Computed values

1. zinc-blende GaP (F-43m), Si on Ga's site next to Si on Ga's site, charge +1, spin 1/2, about C2v symmetry, nucleus: Si with 4 P at 2.28 to 2.31 Å, part of the defect and with the most spin, mean of 2 alike: r2SCAN on HSE06 geometries net spin on the atom (in its Voronoi cell) 0.167 electrons